Task: estimate the r²SCAN result for Fe1 Sb1 Te1 in P2₁/c.
Answer: net spin moment 0.00 μB/atom

Task: estimate the r²SCAN, static, by perturbation theory result for NbOCl₂ (niobium oxydichloride) in C2.
Answer: static SHG d_max (parallel polarizations) 24.93 pm/V and static powder d_eff 10.31 pm/V

Task: estimate the r²SCAN result for Ir1 O6 Rb1 Ta1 in P4₁22.
Answer: density 6.72 g/cm³, decomposition energy ΔEd (compound minus competing phases) 18 meV per atom and E_coh per atom 5.55 eV/atom

Task: estimate the r²SCAN result for Lu1 Mg2 S3 in P-3m1.
Answer: net spin moment 0.00 μB/atom

Task: estimate the r²SCAN+rVV10 result for As1 Cd1 In3 Se4 in P3m1.
Answer: cell volume per atom 27.9 A^3/atom

Q: What does Boltzmann equation in PET-MAD, on a structure that the potential relaxed and DFT didn't give for Ge1 Te3 Tl3 in R-3 (temperature: 300)?
A: The off-diagonal share of the lattice thermal conductivity at 300 K in an MLIP-based BTE calculation is 22.39 %, the 4-phonon scattering normalised by total scattering for heat-transporting modes at 300 K (phonon Boltzmann equation, MLFF) is 10.8 %, the MFP below which phonons contribute 50% of κ_lat at 300 K (ML potential, BTE) is 16.5 nm, the a-axis lattice thermal conductivity at 300 K (BTE, machine-learned potential) is 0.36 W/m-K, the κL along b at 300 K (BTE, MLIP) is 0.36 W/m-K and the lattice thermal conductivity κL in the c direction at 300 K from the phonon BTE with a machine learning interatomic potential is 0.40 W/m-K.

Q: What does Boltzmann equation in r²SCAN give for Be1 Mg1 O4 Si1 in Cmcm (temperature: 300)?
A: The average lattice thermal conductivity at 300 K from the Boltzmann transport equation with r2SCAN is 32.07 W/m-K, the lowest directional κL at 300 K (r2SCAN) is 20.9 W/m-K, the κL anisotropy (max/min) at 300 K from the r²SCAN phonon BTE is 2.36, the average relative linewidth ⟨Γ/ω⟩ at 300 K from the r2SCAN phonon Boltzmann equation is 0.90 % and the wave-like tunneling fraction of the lattice thermal conductivity at 300 K from the Boltzmann transport equation with r2SCAN is 1.00 %.

Task: estimate the HSE result for Be5 Ge2 N6 in C222.
Answer: cell volume per atom 8.1 A^3/atom

Task: estimate the r²SCAN+rVV10, with independent particles result for CdGa2GeSb4 in I-4.
Answer: 365 nm k value of the film 2.60 and film refractive index at 365 nm 3.72

Task: estimate the r²SCAN result for Si3N4 in P-6.
Answer: modulus of rigidity (G) 143 GPa and Young's modulus 359 GPa
When Si3N4 (phase not stated) is measured, the Young's modulus is 310 GPa (bulk). When Si3N4 (β, P63/m) is measured, the shear modulus is 123 GPa.

Q: What does r²SCAN give for B4 Ru1 Tc1 in Pmmn?
A: The density is 7.54 g/cm³, the decomposition energy ΔEd (compound minus competing phases) is 6 meV per atom, the E_coh per atom is 6.63 eV/atom and the N(EF) is 0.19 per eV per atom.

Q: What does r²SCAN+U give for Ir1 Mg1 O6 Ti1 in P4₂nm?
A: The formation energy from the elements is -2.12 eV/atom.

Task: estimate the r²SCAN result for Cd1 O7 Sb1 Sn1 Y1 in Imma.
Answer: cell volume per atom 12.6 A^3/atom

Q: What does the Bethe-Salpeter equation (on r²SCAN's bands) give for Co1 Nd1 O9 Pb1 Sr1 Ti2 in P3c1?
A: The Eb^BSE (lowest singlet exciton) is 1.187 eV, the singlet–triplet energy gap ΔEST is 630.7 meV and the energy spacing from the lowest singlet exciton (S1) to the first nondark one is 1082 meV.

Task: estimate the r²SCAN+U result for O7 Tl2 V3 in P31c.
Answer: density 5.75 g/cm³ and decomposition energy ΔEd (compound minus competing phases) 28 meV per atom

Task: estimate the r²SCAN result for Al1 Ga2 N3 in Cmc2₁.
Answer: density 5.22 g/cm³, decomposition energy ΔEd (compound minus competing phases) 1 meV per atom and E_coh per atom 4.92 eV/atom

Task: estimate the r²SCAN+rVV10 result for Se2 Te1 in P-3.
Answer: density 5.70 g/cm³, decomposition energy ΔEd (compound minus competing phases) 10 meV per atom and E_coh per atom 2.64 eV/atom

Task: estimate the r²SCAN result for B1 C3 Ca1 Sc2 in Cmcm.
Answer: highest magnetic moment on any atom 0.49 μ_B, magnetisation μ0M 0.00 T and lowest energy among non-FM spin configurations, referenced to FM -14 meV per magnetic atom

Q: What does r²SCAN give for N4 Sc3 Ti1 in Cmmm?
A: The spin polarization of the current (negative for minority spin) is 0.00 %, the minimum plasma frequency over all directions is 4.68 eV, the largest plasma energy ħω_p along any direction is 4.89 eV, the resistivity–mean free path product is 16.1 10⁻¹⁶ Ω m², the resistivity times electron mean free path along the axis where the product is smallest is 15.5 10⁻¹⁶ Ω m² and the ρ0λ along the worst transport axis is 16.9 10⁻¹⁶ Ω m².

Task: estimate the BEEF-vdW result for Ba3 Hf1 S9 Ta2 in P6₃/mmc (compare: mixture).
Answer: E_f (BEEF-vdW) -1.643 eV/atom, σ(ΔEf) over the BEEF-vdW ensemble 0.147 eV/atom, spread of ΔE = E − E(competing-phase mixture) 12 meV per atom and proportion of ensemble members predicting it to be more stable than the competing-phase mixture 0.00 %

Q: What does GGA-PBEsol give for NaMgPO₄ (sodium magnesium phosphate) in P6₃?
A: The e33,max is 0.28 C/m2, the highest longitudinal piezoelectric charge constant is 6.5 pC/N, the largest g33 over all crystal orientations is 107.1 mV m/N, the max. piezoelectric shear coefficient d_shear is 9.1 pC/N, the hydrostatic piezoelectric coefficient dh is 1.0 pC/N and the max. k_t² is 2.4 %.

Q: What does Boltzmann equation in PET-MAD, on a structure that the potential relaxed and DFT didn't give for Cu6 In4 Lu1 O12 Sc1 in P-31m (temperature: 300, grain: 50)?
A: The average κL at 300 K (MLIP, BTE) is 10.31 W/m-K, the largest eigenvalue of the κl tensor at 300 K (MLIP + BTE) is 10.36 W/m-K, the LTC in the most thermally resistive direction at 300 K from the phonon Boltzmann equation with MLIP force constants is 10.19 W/m-K, the lattice thermal conductivity anisotropy ratio κ_max/κ_min at 300 K (BTE, machine-learned potential) is 1.02, the directionally averaged lattice thermal conductivity κL of the isotopically pure crystal at 300 K from the phonon BTE with an ML potential is 10.46 W/m-K and the mean relative phonon linewidth at 300 K (BTE, machine-learning potential) is 1.42 %.

Task: estimate the Meep, on r²SCAN with the gap of HSE06 result for ordered Ga₀.₂₅Al₀.₇₅N in Pm.
Answer: wire-grid polarization extinction ratio (PER) at 193 nm 7.2 dB and WGP transmittance T at λ = 193 nm 57 %

Q: What does r²SCAN give for Fe3 Mn2 Ni3 in P4/mmm?
A: The net spin moment is 2.36 μB/atom.